DFT-PBEsol predicts that the (1 1 0) face of VAu4 (I4/m, #87) (13.6 Å thin film) has a density of states within about 0.2 eV of the Fermi level of 0.986 states/eV per atom, a spin polarisation near the Fermi level of 54.97 % and a largest spin moment on one atom of 1.914 μB.
SevenNet-l3i5 (machine-learned potential) gives the (0 0 1) face of Ta2NbSi6 (C222, #21) (13.1 Å thin film) a surface energy of 1.74 J/m2.
LDA (VWN) gives the (10-10) face of LaY (R-3m, #166) (7.4 Å thin film) a density of states within about 0.2 eV of the Fermi level of 1.981 states/eV per atom.
WC gives As incorporated on the Si sublattice (next to 5 Si and 5 W) in TaW3Si8 (Fmmm, #69) (substituted fraction x = 1/16) a density of states within about 0.4 eV of the Fermi level of 0.216 states/eV per atom.